Simulation summary

Q: What does B3LYP give for K$_3$B$_2$Ta$_2$NbO$_{12}$ (#38)?
A: The calculated band gap is 4.14 eV.

Q: What does WC give for the (001) face of TiGeSi (#15) (t$_{film}$ = 8.6 Å)?
A: The calculated band gap is 0.00 eV.

Task: estimate the LDA (VWN) result for a 2D sheet of carbon (C) (#69) (thickness of 3 layers).
Answer: calculated band gap 0.00 eV
In experiments on C (graphene), the band gap is 0.5 eV (monolayer, film, epitaxial layer periodically bonded to SiC substrate, grown at 1360 C; not free-standing graphene, angle-resolved photoemission).

Task: estimate the HSE06@PBE result for a 2D sheet of MgCd$_2$Cl$_6$ (#162) (thickness of 3 layers).
Answer: calculated band gap 5.25 eV

Task: estimate the HSE06@PBE result for the (010) face of ordered Mg$_{0.25}$Cd$_{0.25}$Zn$_{0.5}$O (#8) (t$_{film}$ = 6.7 Å).
Answer: calculated band gap 3.02 eV

Task: estimate the PBEsol result for the (11-20) face of ordered Hg$_{0.5}$Zn$_{0.5}$S$_{0.5}$Se$_{0.5}$ (#156) (t$_{film}$ = 8.1 Å).
Answer: calculated band gap 1.29 eV

Task: estimate the PBEsol result for the (10-10) face of AuAg (#166) (t$_{film}$ = 5.1 Å).
Answer: calculated band gap 0.00 eV

Task: estimate the PBE+SOC result for the (0001) face of lutetium (Lu) (#194) (t$_{film}$ = 13.7 Å).
Answer: calculated band gap 0.00 eV
In experiments on bulk Lu (P63/mmc), the band gap is 0 eV (a metal, no gap).

Q: What does GW (G₀W₀@PBE) give for AlGa3P4 (P-43m)?
A: The calculated band gap is 2.08 eV.

Q: What does LDA give for Ba$_3$Zr$_2$SnO$_9$ (#65)?
A: The calculated band gap is 3.49 eV.

Task: estimate the optB88-vdW result for Ti$_4$Ge$_2$Ni$_5$Si (#5).
Answer: calculated band gap 0.00 eV

Task: estimate the optB88-vdW result for a film with its surfaces parallel to the (11-20) planes of CaAl$_2$Si$_2$ (ca. 8 Å thick).
Answer: calculated band gap 0.45 eV